## Ni at the Cu(111)/bcc Ta(110) coincidence interface, areal solute density 1/0.78 nm⁻², commensurate 14:10 surface cells, θ = 10.2°, ε(Ta) = 3.1%, -2.7%
r²SCAN results
remark: this method missed its lab check; an idealized interface, with no sites tried inside the Ta; the conductor would break within itself first
Δ(2γ_int) per solute atom in the Rice-Wang model, solute on the Cu fracture surface (negative = embrittling): 0.32 eV
ΔW_sep per unit area, solute staying with the Cu slab on separation: 0.07 J m-2

## Mg5In2 [Ibam], r2SCAN-relaxed structure, c < a < b
PBEsol + Boltzmann transport with a constant mean free path results
remark: the same calculation in r2SCAN missed its lab check
single-band carrier concentration at 295 K from the absolute value of the mean RH: 11.4 ×10²² cm⁻³
Hall mobility per nm of mean free path at 295 K: 0.373 cm²/(V s)

## the aqueous oxidation of the Si-Si bond of Si(SiH3)(CH3)(OH)-SiH3 (a cluster model of silicon with carbon) by peracetic acid, 3 further explicit waters, etchant at 1 mol/L, multistep oxidation
ωB97M-V/SMD//B3LYP-D4 results
remark: this method missed its lab check
electronic energy of the reactant complex relative to the isolated reactants: -33.1 kJ mol⁻¹
electronic energy of the Si–O bond-forming first transition state with respect to the separated reactants: 39.7 kJ mol⁻¹
electronic energy of the adduct intermediate relative to the separated reactants: -5.2 kJ mol⁻¹
electronic energy of the second transition state relative to the separated reactants (Si-O forms, Si-Si breaks, O-O breaks and H transfer): 33.2 kJ/mol
electronic energy of the post-reactive complex measured from the reactants at infinite separation: -590.4 kJ mol⁻¹

## HfBr4/TiN(100), clean surface, associative (non-dissociative) adsorption at 0.86 nm⁻²
r2SCAN+rVV10 results
shortest Br_ads–Ti_surf bond distance: 2.76 Å
shortest Hf_ads–N_surf bond distance: 2.03 Å
largest adsorption-induced change in Br-Hf bond length: 0.156 Å

## gaseous MnI(CO)4, name: tetracarbonyliodomanganese
ωB97M-V//ωB97X-D3(BJ) results
remark: not checked against measurements; far from the other functionals; a ground state's spin is unsure
IP_ad: 7.39 eV

## hydroxylated rutile SnO2(110) with 4.7 on-top OH and 4.7 bridging OH per square nanometre, reaction O-Sn(NMe2)3* + H2O → O-Sn(NMe2)2(OH)* + HNMe2 (co-reactant's ligand exchange; following O-H* + Sn(NMe2)4 → O-Sn(NMe2)3* + HNMe2; the grafted Sn is bonded to one O and one OH of the surface), 1.29 nm² slab cell
HSE06-D3(BJ)//r2SCAN+rVV10 results
remark: not checked against measurements; sensitive to the slab's thickness
E_ads of the unreacted molecule (negative = bound): -0.75 eV
E_rxn at the most stable site found (separated products vs. separated reactants): -0.51 eV
E(adsorbed products) − E(separated reactants), before desorption: -0.23 eV

## diamond cubic Si [Fd-3m], Fe migration by the interstitial mechanism, path: the lowest for long-range travel, charge 0
HSE results
remark: the same calculation in r2SCAN missed its lab check
minimum eigenvalue of ΔPij = Pij(saddle) − ⟨Pij(ground state)⟩, averaged over orientations, P being the elastic dipole tensor (positive for expansion): 2.3 eV
ΔP2 (ΔP1 ≤ ΔP2 ≤ ΔP3), principal values of the saddle-point elastic dipole minus the orientation-averaged ground-state dipole, positive = expansive: 4.1 eV
largest eigenvalue of ΔPij = Pij(saddle) − ⟨Pij(ground state)⟩ averaged over orientations (positive for lattice expansion): 4.3 eV

## ring-to-chain isomerization of adsorbed C6 on Ru(10-15), chain-C6: a chain of bare carbon atoms, ring-C6: a ring of bare carbon atoms
rev-vdW-DF2 results
remark: this method missed its lab check
intrinsic activation energy of the surface step, from the adsorbed reactant: 0.40 eV

## Er-substituted AlN in the zinc blende structure, with an Er cation site fraction of 50%, no applied stress, one SQS realization with cell contents Al24Er24N48
HSE06 on r2SCAN+rVV10 geometries results
remark: not checked against measurements
ΔE vs. wurtzite (B4): 159.3 meV per formula unit

## Al(C2H5)2F adsorbed on Al-terminated Al3Ta(110)
rev-vdW-DF2 results
remark: this method missed its lab check
ΔE_ads (negative for stable adsorption): -1.74 eV
formation energy w.r.t. Al(s) + CH4(g) + HF(g) + H2(g): -0.23 eV

## Si-terminated MnP-type NiSi(001) roughened by a half-monolayer strip of its own atoms between two straight steps, cut with its top layer 0.59 Å above the next (Ni) layer, steps about 15.3 Å apart, 103 Å² surface cell
PBEsol + Boltzmann transport results
remark: the same calculation in r2SCAN missed its lab check on pure metals; the bare face reconstructs in a wider cell
surface diffuseness 1 − p (0 = fully specular): 0.409
resistivity size-effect coefficient per surface, Δρ × t, thick-film limit, average over current directions: 7.10 μΩ cm nm
size-effect resistivity increase × thickness for one surface (thick film, J ∥ [010], J ∥ steps): 7.73 μΩ cm nm
(ρ − ρ_bulk)·t per surface of a thick film (current along [100], ⊥ steps): 6.49 μΩ cm nm

## gas-phase dissociative electron attachment e⁻ + GeH3(iBu) → GeH2(iBu)⁻ + H
B2GP-PLYP-D3(BJ)//ωB97X-D3(BJ) results
remark: not checked against measurements
thermochemical threshold at 0 K: 2.09 eV

## reaction Mo((CH3)3CN)2(N(CH3)2)2(g) + 2/3 Si3H8(g) → MoSi2(s) + 2 CH3C(CH2)CH3(g) + 2 CH3NCH2(g) + 14/3 H2(g) + N2(g)
r2SCAN+rVV10//rev-vdW-DF2 results
remark: this method missed its lab check, putting depositions too far uphill
electronic energy change of the reaction, ΔE: 2.41 eV
free energy of reaction, ΔGr, at 200 °C and a partial pressure of 1 bar for each gas: -3.51 eV
free energy of reaction, ΔGr, at 300 °C and a partial pressure of 1 bar for each gas: -4.56 eV
free energy of reaction, ΔGr, at 400 °C and a partial pressure of 1 bar for each gas: -5.62 eV

## 4H-carborundum [P6_3mc], point defect Be_C, at the k site of the C sublattice, magnetization 2 μB (charge state +2) and 3 μB (charge state +1), metastable geometry in charge state +2
HISS results
remark: it has rearranged away from the named sites; one charge is never the lowest (negative U); one vibration describes it poorly; such barriers missed their lab check, and real ones can be far lower
hole capture barrier Eb (classical, CCD, initial charge state q = +1): 0.02 eV
Marcus-theory energy barrier to hole capture, initial charge +1: 0.01 eV

## W(110) under 3% of biaxial tension
RPBE results
E_vac − EF: 4.55 eV

## SiO2/Si0.75Ge0.25(001) strained to Si, Si atom (bonded to 1 H at 1.51 Å and 4 O at 1.71 to 1.74 Å; bonded to the added H; 3.2 Å into the amorphous SiO2 from the interface) at interstitial H (charge -1; 4.3 Å into the amorphous SiO2 from the interface) in a stack
PBEsol ΔSCF on HSE06 geometries results
remark: atoms' shifts narrowly missed their lab check; one small model of the interface; the alloy is an ordered stand-in; the frozen core made Si's shifts 12% too large in test molecules
ΔEB(Si 2p) relative to the same atom in the defect-free system: -1.99 eV
initial-state Si 2p binding energy shift relative to the same atom in the defect-free structure: -1.71 eV
final-state component of the Si 2p CLS vs. the same atom in the defect-free cell: -0.28 eV